* La3RhIn3Sn2 in P-62m: PET-OMat-S (machine-learned potential) lowest optical phonon at the zone centre (negative if imaginary) 61.05 cm⁻¹